DFT results

## clean W(110) surface, reaction [C4H7O]* + MoOCl4 → Cl* + [C4H7O]MoOCl3* at a full inhibitor layer of butanal (bound by butanal → C4H7O* + ½ H2; 4.0 per nm²), 1.48 nm² periodic slab, gas held at 10 Pa
transition-state theory on optB88-vdW//r2SCAN+rVV10 results
remark: not checked against measurements; from a constrained structure, not a true saddle; the adsorbed precursor is ionized, so this holds only at about one per cell; the top may be a constrained point on the way into the layer; with estimated vibrations
Ea(from adsorbed state, 400 °C) in the Arrhenius rate law: 0.36 eV
log10 of the first-order rate constant for reaction of the adsorbed species, in s⁻¹, at 400 °C: 9.5
log₁₀ of the forward reaction rate per surface site (s⁻¹) at 400 °C, back reaction ignored: 4.1

## beta-Si3N4 [P63/m], H on N's site, 2c (on the threefold axis) N site, charge +2, no free-carrier scattering, 1e20 defects/cm³
HSE06 (partly with r2SCAN force constants) + T-matrix and Boltzmann transport results
remark: the same calculation in r2SCAN missed its lab check on dopants that give free carriers; this method makes the pure crystal's conductivity far too high; rough, as a distortion around the defect is nearly unstable
average phonon-defect relaxation rate 1/τ at 2 THz, mass mismatch only: 0.026 ns⁻¹
average phonon-defect relaxation rate 1/τ at 3 THz, mass mismatch only: 0.17 ns⁻¹
average phonon-defect relaxation rate 1/τ at 4 THz, mass mismatch only: 0.33 ns⁻¹
average phonon-defect relaxation rate 1/τ at 6 THz, mass mismatch only: 2.1 ns⁻¹
average phonon-defect relaxation rate 1/τ at 8 THz, mass mismatch only: 9.4 ns⁻¹
average phonon-defect relaxation rate 1/τ at 12 THz, mass mismatch only: 16 ns⁻¹

## In + Os system (two neutral atoms in free space), lowest-lying state found, measured from the free-atom dissociation limit
scalar-relativistic PBE0 results
remark: not checked against measurements
two-body interaction energy at 0.9 Å separation: 450.9 eV
two-body interaction energy at 1 Å separation: 283.2 eV

## solid Cu(C8H5F3NO)2 (C8H5F3NO has SMILES [O-]C(=Cc1ccccn1)C(F)(F)F), molecular crystal, space group P-1, Z = 2 in the primitive cell
rev-vdW-DF2 results
remark: this method missed its lab check on differences between like compounds; melting and decomposition are ignored; this method overstates metal-organics' vapor pressures, on average over tenfold; this functional's sublimation energies depend on the pseudopotentials
decimal logarithm of the saturated vapour pressure in Pa at 25 °C: -5.8
decimal logarithm of the saturated vapour pressure in Pa at 125 °C: 0.3
decimal logarithm of the saturated vapour pressure in Pa at 175 °C: 2.3
decimal logarithm of the saturated vapour pressure in Pa at 225 °C: 3.8
T_sub(P_vap = 1 Torr): 444 K

## gas-phase reaction e + BCl3(NH3) → NH3⁺ + BCl3 + 2e
B2GP-PLYP-D3(BJ)//ωB97X-D3(BJ) results
remark: not checked against measurements
thermochemical onset at 0 K: 11.02 eV

## substitutional chlorine impurity (Cl_O) in amorphous In-Ga-Zn-O of composition In:Ga:Zn = 4:2:3, mean across sites
DD-PBE0 results
remark: a learned potential made the glass; not checked against measurements
energy of the oxygen vacancy filling reaction with half a molecule of Cl2 (defect charge 0 unfilled and +1 filled, Fermi level at the conduction band minimum, negative if favoured): -1.24 eV
energy of the oxygen vacancy filling reaction with half a molecule of Cl2 (defect charge +2 unfilled and +1 filled, Fermi level at the conduction band minimum, negative if favoured): -1.69 eV

## a free-standing (100) film of 9 cation layers cut from rock salt (Fm-3m) MgO, bare
r2SCAN+rVV10 results
remark: not checked against measurements; the k-mesh can miss a band edge
IP (average of both sides): 5.48 eV
electron affinity χ (two-surface average): 1.20 eV
calculated band gap (counting any surface states): 4.27 eV

## clean Si(001)-(2×1) with one P substituted at the closest like top-layer site that is not bonded to the reaction site, reaction AsH3(g) → AsH2* + H* (dissociative adsorption) at the two atoms of one dimer (bare Si and bare Si), 2.36 nm² simulation cell
r2SCAN+rVV10 results
remark: this method missed its lab check on barriers
ΔE‡ measured from the infinitely separated reactants: -0.39 eV
activation energy of the reverse reaction: 2.18 eV